DFT results

With PBEsol, we obtain for La2 Sb1 in I4/mmm, No. 139 a density of states within about 0.2 eV of the Fermi energy of 1.379 states/eV per atom.